Calculated properties

According to BLYP, CsInBr2 [#166] has a cell volume per atom of 47.3 Å3/atom.